Calculations on a rhenium atom occupying a platinum lattice site in platinum(II) sulfide (P42/mmc) (1-in-16 replacement) with DFT-PBEsol yield a theoretical gap between filled and empty levels of 0.000 eV.